With r2SCAN, we obtain for In substituting for Ag in NbMo5PtAg (Pmm2) (1 in 4) a ΔE_sub of -1.05 eV. Calculations on substitutional Ti on the Hf site (TiHf) (next to 5 Hf, 4 Rh and 4 Zr) in Hf3ZrRh2 (P4mm, no. 99) (1 in 12) with GAM (remark: doubtful: it includes the strain energy of another functional's geometry) yield a ΔE_sub of 0.21 eV. With LDA, we obtain for substitutional Fe on the Ir site (FeIr) in Ca5Ir3O12 (P-62m, no. 189) (1 in 6) (remark: doubtful: it includes the strain energy of another functional's geometry) a ΔE_sub of -0.39 eV. With HSE06, we obtain for substitutional Zn on the Al site (ZnAl) (next to 1 Ag, 6 Al and 5 Cu) in Ag3Cu2Al5 (Cm, no. 8) (1 in 15) a ΔE_sub of -0.11 eV. With r²SCAN+SOC, we obtain for Zn substituting for Ag in Ag2GaAl4 (R-3m) (1 in 8) (remark: doubtful: it includes the strain energy of another functional's geometry) a ΔE_sub of 0.27 eV. Calculations on substitutional Cd on the In site (CdIn) in Sc3InGaN5 (R3m, no. 160) (1 in 4) with r2SCAN yield a ΔE_sub of 1.79 eV. Calculations on substitutional Fe on the vanadium site (Fe_V) in Sr3HfV2O9 (P-3m1, no. 164) (1 in 4) with r2SCAN (remark: doubtful) yield a ΔE_sub of 3.30 eV. With TM, we obtain for Sn substituting for Cr in MgCr3VS8 (R3m) (1 in 6) (remark: doubtful: it includes the strain energy of another functional's geometry) a ΔE_sub of 0.60 eV. With OFR2, we obtain for substitutional La on the Y site (LaY) (site 1 of 2) in Y6GaTe5 (C2/m, no. 12) (1 in 18) (remark: doubtful: it includes the strain energy of another functional's geometry) a ΔE_sub of -0.36 eV. With SevenNet-l3i5 (machine-learned potential), we obtain for substitutional N on the O site (NO) (next to 1 Nb and 2 Ru) in RuNbO4 (P-421m, no. 113) (1 in 16) a ΔE_sub of 2.78 eV. Calculations on substitutional Ba on the K site (BaK) in KCdCO3F (P-6c2, no. 188) (1 in 6) with r²SCAN+SOC yield a ΔE_sub of -0.89 eV. Calculations on substitutional N on the C site (NC) in Si4CGe3 (I-42m, no. 121) (1 in 8) with MS0 (remark: doubtful: it includes the strain energy of another functional's geometry) yield a ΔE_sub of 0.12 eV.